Calculated properties

ordered InAs0.4P0.6 (R3m)
functional: PET-MAD-S 1.6 (machine-learned potential)
ΔEf: -0.4 eV/atom